(2×1)-reconstructed Si(001) slab with the remaining surface sites capped by Cl atoms, reaction In(CH3)3(g) → In(CH3)2* + CH3* (dissociative adsorption) at the two atoms of one dimer (bare Si and bare Si), slab area 2.36 nm² per cell; r²SCAN+rVV10; newly formed In–Si bond distance in the final state: 2.64 Å; newly formed C–Si bond distance in the final state: 1.88 Å